Computed values

Crystal; Symmetry; Case; Functional; Remark; Result
CaF2; Fm-3m; interstitial Mg; DD-RSH-CAM; this charge state isn't settled; shortest Mg–F separation, defect charge -2 2.01 Å
rhombohedral yttrium oxyfluoride; -; Mg-for-Y substitution; r2SCAN; -; "shortest Mg–F separation, defect charge +2 2.00 Å; magnesium displacement from the lattice site in the +2 charge state 0.58 Å; shortest Mg–O separation, defect charge +1 2.01 Å; magnesium displacement from the lattice site in the +1 charge state 0.49 Å"